Within r²SCAN, Ga₂Zn₃N₄ (space group P6₃mc, hexagonal) is found to have a net spin moment of 0.0 μ_B/atom.

Cd4Nb3SbO14 (space group R-3m) was studied in r²SCAN, where its net spin moment equals 0.0 μ_B/atom.

Within r2SCAN+rVV10, Pb8Tb18NiI18 (space group P-3m1) (remark: 4f moments left out) is found to have a net spin moment of 0.1 μ_B/atom.

Within r²SCAN, AlCo₃Ta₂ (space group P6₃/mmc, hexagonal) is found to have a net spin moment of 0.3 μ_B/atom.

SnLa₂O (space group Cmcm, orthorhombic) was studied in r²SCAN, where its net spin moment equals 0.0 μ_B/atom.

Within HSE06, ZrCu₂Sr₂Se₅ (space group C2/m, monoclinic) is found to have a net spin moment of 0.0 μ_B/atom.

RbGdZnSe3 (space group Cmcm) was studied in r2SCAN+rVV10, where its net spin moment equals 0.0 μ_B/atom.

W₃TiLiSi₈N₁₆ (space group P6₃/mmc, hexagonal) was studied in r²SCAN, where its net spin moment equals 0.0 μ_B/atom.